| compound | system | functional | remark | result |
|---|---|---|---|---|
| aminated (001) surface of monoclinic HfO2 with 3.8 bridging NH2 and 3.8 bridging OH groups per nm² | C atom (in C8H25N4Sn; bonded to 3 H and N; 1.7 Å above the adsorbate-free surface's top heavy atom; one of 6 alike) of reacted Sn(NMe2)4 (turned into C8H25N4Sn (with H from the slab, on Hf and N)), adsorption density 0.95 nm⁻² | PBEsol ΔSCF on r²SCAN+rVV10 geometries | not checked against measurements; the surface is metastable, as it has a lower form; other products may be lower | ΔE_B(C 1s) vs. gas-phase Sn[N(CH3)2]4 (C bonded to 3 H and N) -1.38 eV |
| SiO2(101) (α-cristobalite, single SiOH: 4.9 nm⁻²) | C atom (in C6H15HfO3; bonded to 2 H, O and C; one of 3 alike) of the adsorbed product of the step O-H* + Hf(OEt)4 → O-Hf(OEt)3* + EtOH, adsorption density 0.61 nm⁻² | PBEsol ΔSCF on r²SCAN+rVV10 geometries | not checked against measurements; the product may have lower forms | core-level C 1s binding-energy shift (relative to C bonded to 2 H, O and C in gaseous Hf(OEt)4) -0.13 eV |
| adsorbate-free Pt(111) | C atom (bonded to 3 H and C) of intact adsorbed acetic acid, adsorption density 0.94 nm⁻² | r²SCAN ΔSCF on r²SCAN+rVV10 geometries | not checked against measurements; the hole is probably overscreened in this small cell; a charge-transfer final state, so the main line may lie higher | C 1s binding energy shift with respect to C bound to 3 H and another C in gaseous AcOH (adsorbate-free surface's work function added) -0.28 eV; core-hole relaxation part of the work-function-corrected ΔE_B(C 1s) w.r.t. C attached to 3 H and C in gas-phase AcOH (adsorbate-free surface's φ added) -1.65 eV |
| clean Ge(100)-p(2×2) with buckled dimers | C atom (bonded to O and 2 C, and to Ge of the surface) of intact adsorbed acetone, adsorption density 0.78 nm⁻² | HSE06 ΔSCF on r²SCAN+rVV10 geometries | not checked against measurements | core-level C 1s binding-energy shift (relative to C bonded to O and 2 C in gaseous acetone) -3.91 eV |
| clean Si(100)-p(2×2) with buckled dimers | C atom (bonded to H and 2 C, and to Si of the surface) of intact adsorbed Pt(MeCp)Me3, adsorption density 0.85 nm⁻² | HSE06 ΔSCF on r²SCAN+rVV10 geometries | not checked against measurements; partly dissociated, with a bond stretched by over 18%; at best metastable, as a reacted form is lower | core-level C 1s binding-energy shift (relative to C bonded to H, 2 C and Pt in gaseous Pt(MeCp)Me3, 1.41, 1.43 and 2.33 Å from its heavy neighbours) -0.89 eV |
| bare β-Ga2O3(010) | C atom (bonded to O and Mo, and to O of the surface) of intact adsorbed Mo(CO)6, coverage 0.73 per nm² | PBEsol ΔSCF on r²SCAN+rVV10 geometries | not checked against measurements; the surface is metastable, as it has a lower form; less sure, as electrons probably drifted into a level that the hole pulls down | core-level C 1s binding-energy shift relative to C bonded to O and Mo in gaseous hexacarbonylmolybdenum 0.38 eV |
| fluorinated anatase TiO2(101), with 5.2 terminal F and 5.2 bridging F per nm² | C atom (bonded to H, O and 2 C) of intact adsorbed iPrOH, adsorption density 0.86 nm⁻² | HSE06 ΔSCF on r²SCAN+rVV10 geometries | not checked against measurements | C 1s binding energy shift with respect to C bonded to H, O and 2 C in the free isopropanol molecule 0.71 eV |
| Mo(110), with half a layer of O in threefold hollows (2×1) | C atom (in C3H7O; bonded to 3 H and C; one of 2 alike) of reacted Ti(OiPr)4 (split into C9H21O3Ti (on Mo and O) and C3H7O (on Mo)), coverage 0.55 per nm² | r²SCAN ΔSCF on r²SCAN+rVV10 geometries | not checked against measurements; other products may be lower | core-level C 1s binding-energy shift (relative to C bonded to 3 H and C in gaseous Ti(OiPr)4, after adding the adsorbate-free surface's work function) -0.30 eV; initial-state part of the C 1s shift (relative to C bonded to 3 H and C in gaseous Ti(OiPr)4, after adding the adsorbate-free surface's work function) 1.32 eV; final-state (screening) part of the C 1s shift (relative to C bonded to 3 H and C in gaseous Ti(OiPr)4, after adding the adsorbate-free surface's work function) -1.62 eV |